Calculated properties

Q: What does r2SCAN+rVV10 give for CuSn2Zn3O6 (Pmm2) (at 6 GPa)?
A: The calculated electronic band gap is 0.0 eV.